Formula  Case  Method  Remark  Result
gas-phase reaction SnMe3(SiMe3) → SnMe3 + SiMe3  -  PBE0-D3(BJ)  -  bond dissociation enthalpy at 298 K 275.3 kJ/mol; reaction entropy at 298 K and 1 bar 170 J/(mol K)
the gas-phase reaction CoCp(CO)(thf) → CoCp(thf) + CO  thf: tetrahydrofuran  PBE0-D3(BJ)  this method missed its lab check; the functionals disagree widely; a ground state's spin is unsure  bond dissociation enthalpy at 298 K 144.9 kJ/mol; reaction entropy at 298 K and 1 bar 155 J/(mol K)
the gas-phase reaction Ga(OH)2 → Ga(OH) + OH  -  CCSD(T)//PBE0-D3(BJ)  not checked against measurements  bond dissociation enthalpy at 298 K 203.5 kJ/mol
the gas-phase reaction ZrF2(OH)2 → ZrF2(OH) + OH  -  r2SCAN-D4//PBE0-D3(BJ)  not checked against measurements  bond dissociation enthalpy at 298 K 520.6 kJ/mol
gas-phase reaction YCp2I → YCp2 + I  -  ωB97M-V//PBE0-D3(BJ)  not checked against measurements  bond dissociation enthalpy at 298 K 399.5 kJ/mol; Gibbs energy of reaction at 298 K and 1 bar 360 kJ/mol; Gibbs energy of reaction at 500 K and 1 bar 332 kJ/mol; Gibbs energy of reaction at 700 K and 1 bar 303 kJ/mol
the gas-phase reaction Ga(NMe2)(OiPr)2 → Ga(NMe2)(OiPr) + OiPr  -  CCSD(T)//PBE0-D3(BJ)  not checked against measurements  bond dissociation enthalpy at 298 K 390.9 kJ/mol
gas-phase reaction AsCl2(NHtBu) → AsCl2 + NHtBu  -  r2SCAN-D4//PBE0-D3(BJ)  not checked against measurements  bond dissociation enthalpy at 298 K 254.9 kJ/mol
gas-phase reaction CuCp(PF3) → CuCp + PF3  -  ωB97M-V//PBE0-D3(BJ)  this method missed its lab check; unsure, as CCSD(T) disagrees  bond dissociation enthalpy at 298 K 168.6 kJ/mol; Gibbs energy of reaction at 298 K and 1 bar 117 kJ/mol; Gibbs energy of reaction at 500 K and 1 bar 79 kJ/mol; Gibbs energy of reaction at 700 K and 1 bar 42 kJ/mol
the gas-phase reaction AlMe3(PMe3) → AlMe3 + PMe3  -  ωB97M(2)//PBE0-D3(BJ)  this method missed its lab check  bond dissociation enthalpy at 298 K 84.7 kJ/mol
gas-phase reaction SbCl3(py) → SbCl3 + pyridine  py: pyridine  ωB97M(2)//PBE0-D3(BJ)  not checked against measurements  bond dissociation enthalpy at 298 K 49.2 kJ/mol
the gas-phase reaction SeH(NEt2) → SeH + NEt2  -  ωB97M(2)//PBE0-D3(BJ)  not checked against measurements  bond dissociation enthalpy at 298 K 207.2 kJ/mol
gas-phase reaction GeMe3I → GeMe3 + I  -  PBE0-D3(BJ)  -  bond dissociation enthalpy at 298 K 305.9 kJ/mol; reaction entropy at 298 K and 1 bar 136 J/(mol K)
gas-phase reaction ZnEt2(py) → ZnEt2 + pyridine  py: pyridine  CCSD(T)//PBE0-D3(BJ)  not checked against measurements  bond dissociation enthalpy at 298 K 46.5 kJ/mol
gas-phase reaction AlCl2(NHEt) → AlCl2 + NHEt  -  r2SCAN-D4//PBE0-D3(BJ)  not checked against measurements  bond dissociation enthalpy at 298 K 388.7 kJ/mol
the gas-phase reaction CH3F → CH3 + F  -  PBE0-D3(BJ)  -  bond dissociation enthalpy at 298 K 450.9 kJ/mol; reaction entropy at 298 K and 1 bar 131 J/(mol K)
gas-phase reaction SiH3(dmp) → SiH3 + dmp  dmp: 3-dimethylaminopropyl  PBE0-D3(BJ)  not checked against measurements  bond dissociation enthalpy at 298 K 347.8 kJ/mol; reaction entropy at 298 K and 1 bar 192 J/(mol K)
gas-phase reaction SnH3Cl → SnH3 + Cl  -  CCSD(T)//PBE0-D3(BJ)  -  bond dissociation enthalpy at 298 K 381.6 kJ/mol
gas-phase reaction InBr2 → InBr + Br  -  r2SCAN-D4//PBE0-D3(BJ)  not checked against measurements  bond dissociation enthalpy at 298 K 162.0 kJ/mol
gas-phase reaction ZnCpMe → ZnCp + Me  -  ωB97M(2)//PBE0-D3(BJ)  the same calculation in ωB97M-V missed its lab check  bond dissociation enthalpy at 298 K 305.5 kJ/mol
the gas-phase reaction Sr(dmae)2 → Sr(dmae) + dmae  dmae: 2-dimethylaminoethoxo  ωB97M(2)//PBE0-D3(BJ)  not checked against measurements  bond dissociation enthalpy at 298 K 426.6 kJ/mol
gas-phase reaction InCl2(NMe2) → InCl(NMe2) + Cl  -  ωB97M(2)//PBE0-D3(BJ)  not checked against measurements  bond dissociation enthalpy at 298 K 372.9 kJ/mol
gas-phase reaction Cu(C5Me5)2 → Cu(C5Me5) + C5Me5  -  ωB97M(2)//PBE0-D3(BJ)  not checked against measurements; the functionals disagree widely  bond dissociation enthalpy at 298 K 237.6 kJ/mol
gas-phase reaction SiCl2(OH2) → SiCl2 + H2O  -  r2SCAN-D4//PBE0-D3(BJ)  not checked against measurements  bond dissociation enthalpy at 298 K 50.4 kJ/mol
gas-phase reaction InH2(NH2) → InH(NH2) + H  -  ωB97M-V//PBE0-D3(BJ)  not checked against measurements  bond dissociation enthalpy at 298 K 306.7 kJ/mol; Gibbs energy of reaction at 298 K and 1 bar 272 kJ/mol; Gibbs energy of reaction at 500 K and 1 bar 248 kJ/mol; Gibbs energy of reaction at 700 K and 1 bar 223 kJ/mol